Computed values

With transition-state theory on r2SCAN+rVV10 (no better than guessing on published processes), we obtain for the initial uptake of tricarbonyl(trimethylenemethane)ruthenium after the inhibitor butylphosphonic acid (100 Pa; a full layer wherever it stays) on bare Ru(0001) surface versus a methylated amorphous SiO2 surface used to model SiOCH, with 2.8 Si-CH3 and 1.4 OH per nm² (precursor supplied at 10 Pa) (remark: this method missed its lab check on sticking probabilities; first steps on ideal surfaces, not a film's selectivity; one patch of a glass that a learned potential made; the limits are for a further step that takes 1 s or no time; the slab may have a lower form; this approach missed its lab check on selectivity; uptake on Ru(0001) is rough) a lower limit of log10 of the uptake-rate ratio Ru(0001)/SiOCH at 150 °C of -58.1, a lower limit of log10 of the uptake-rate ratio Ru(0001)/SiOCH at 250 °C of -47.1, an upper bound on log10 of the uptake-rate ratio, Ru(0001) to SiOCH, at 150 °C of -56.9 and an upper bound on log10 of the uptake-rate ratio, Ru(0001) to SiOCH, at 250 °C of -43.6.